First-principles data

Task: estimate the r2SCAN result for O vacancy with added N near the amorphous HfO2/amorphous In2O3 interface (at a depth of 1.3 Å in amorphous In2O3 from interface 1) (remark: one site in one model; one charge is only metastable; the glass itself may hold the carrier; includes a wider rearrangement of the stack; an unsure charge correction; the same calculation in HSE06 missed its lab check).
Answer: (+4/+3) charge transition level above the VBM of amorphous In2O3 1.23 eV and (+3/-1) charge transition level above the VBM of amorphous In2O3 1.65 eV